First-principles data

| compound | symmetry | theory | ΔHf [eV atom⁻¹] |
|---|---|---|---|
| Sn₅Sb₂Te₆Se₂ | P3̄m1 | r2SCAN+rVV10 | -0.27 |
| Hg₃(BO₃)₂ | R3̄c | r2SCAN | -1.42 |